Calculated properties

| Compound | Space group | Functional | Result |
|---|---|---|---|
| PtSe2O8 | C2/m | r2SCAN+rVV10 | average volume per atom 14.8 Å³/atom |
| Co2 Ni3 Ru2 | R3m | SevenNet-l3i5 (machine-learned potential) | elastic constant C44 66.31 GPa; ν_H 0.318; polycrystalline longitudinal sound velocity 5.514 km/s; v_t (polycrystal) 2.848 km/s; θ_D^el 414.8 K |